First-principles data

AgCuSnTe3 (P21/m) by r2SCAN-L → density of states within about 0.4 eV of the Fermi energy 0.512 states/eV per atom
Ba2Ag4Zn3Ga (P-4m2), neutral vacancy on the Ag sublattice (site 2 of 3), 30-atom cell by vdW-DF2 → density of states within about 0.4 eV of the Fermi energy 0.542 states/eV per atom
Mg2Rh (Cmcm) by MS-PBEl → density of states within about 0.4 eV of the Fermi energy 0.292 states/eV per atom
Ba2MgRuO6 (Fm-3m), Os atom occupying a Ru lattice site, 1 in 4 by DFT-PBEsol (remark: not the ground state) → density of states within about 0.4 eV of the Fermi energy 0.412 states/eV per atom, spin polarisation near the Fermi level 35.42 %, net spin magnetic moment per cell 6.294 Bohr magnetons, largest single-site spin moment (m_max) 1.127 Bohr magnetons
BaCaRh2Ge2 (P4mm), As substituting for Ge (site 2 of 2), 1 in 8 by DFT-HSE06 (remark: doubtful: the average over energy may be far from the value at the Fermi level itself, and can even change the other way) → density of states within about 0.4 eV of the Fermi energy 0.371 states/eV per atom
Sr2Cu2CoO2Se2 (I4/mmm), Mn atom occupying a Cu lattice site, 1 in 8 by DFT-PBEsol → density of states within about 0.4 eV of the Fermi energy 0.350 states/eV per atom, spin polarisation near the Fermi level -70.31 %, net spin magnetic moment per cell 12.82 Bohr magnetons, largest single-site spin moment (m_max) 3.849 Bohr magnetons
Sc4CSe3 (Cmmm) by DFT-r2SCAN → density of states within about 0.4 eV of the Fermi energy 0.350 states/eV per atom
La2MnAuN (P4/mmm) by PBEsol+SOC → density of states within about 0.4 eV of the Fermi energy 0.957 states/eV per atom, largest single-site spin moment (m_max) 3.133 Bohr magnetons, maximum absolute local orbital moment 0.007 Bohr magnetons